DFT results

| formula | method | remark | harmonic free energy of adsorption at 10 Pa (200 °C) [eV] | harmonic free energy of adsorption at 10 Pa (300 °C) [eV] | harmonic free energy of adsorption at 10 Pa (400 °C) [eV] |
|---|---|---|---|---|---|
| SiH2F2 adsorbate on a Ni/Si-terminated NiSi(010) slab (bulk axes b < a < c) | r2SCAN+rVV10//rev-vdW-DF2 | the same calculation in rev-vdW-DF2 missed its lab check on binding energies | 0.17 | 0.43 | 0.68 |
| SiF3I(ads) on Si-terminated MoSi2(112), tetragonal phase | r2SCAN+rVV10//rev-vdW-DF2 | the same calculation in rev-vdW-DF2 missed its lab check on binding energies | 0.82 | 1.06 | 1.30 |